Simulation summary

Cl|Si2Ge2|H at +1% strain with 12.5×10¹² holes per cm²
functional: r2SCAN
Stark shift ΔEg: -130 meV

F|Ge2|CH3 at −2.5% strain with 22×10¹² holes per cm²
functional: VASP (PBE, rigid bands)
Stark shift ΔEg: 15 meV
capacitance equivalent thickness: 1.80 nm

Br|Si3|CN at +1% strain with 24×10¹² electrons per cm²
functional: our DFT code (LDA, rigid bands)
Stark shift ΔEg: 19 meV
VG: 1.35 V
capacitance equivalent thickness: 1.45 nm

H|Si2Ge1|H at +0.4% strain with 12×10¹² electrons per cm²
functional: our DFT code (LDA, charged gate)
Stark shift ΔEg: -83 meV
capacitance equivalent thickness: 1.68 nm

CN|Si1Ge1Si1|F with 20×10¹² holes per cm²
functional: VASP (PBE, rigid bands)
Stark shift ΔEg: 10 meV
VG: -5.50 V
capacitance equivalent thickness: 1.79 nm

H|Ge2Si1|H at −0.7% strain with 6×10¹² electrons per cm²
functional: Quantum ESPRESSO (PBE, charged gate)
Stark shift ΔEg: 52 meV
capacitance equivalent thickness: 1.83 nm